BaFe$_4$Sb$_2$O$_{12}$ (space group No. 87) | r2SCAN+U | distance to the next valence band of its spin 0.02 eV
Li$_2$CrVS$_4$ (space group No. 12) | r2SCAN | distance to the next valence band of its spin 0.01 eV
Li4CuTaO6 (space group C2) | r2SCAN | distance to the next valence band of its spin 0.00 eV
Ba$_3$CaAm$_2$O$_9$ (space group No. 164) | r2SCAN | distance to the next valence band of its spin 0.11 eV
TiI2Cl (space group Cmcm) | r2SCAN+U+rVV10 | distance to the next valence band of its spin 0.00 eV
CaNi4O8 (space group R-3m) | r2SCAN+U | distance to the next valence band of its spin 0.13 eV
Y3Ti4O12 (space group Pnma) | r2SCAN+U | distance to the next valence band of its spin 0.00 eV
Na$_2$NiHfO$_4$ (space group No. 10) | r2SCAN+U | distance to the next valence band of its spin 0.43 eV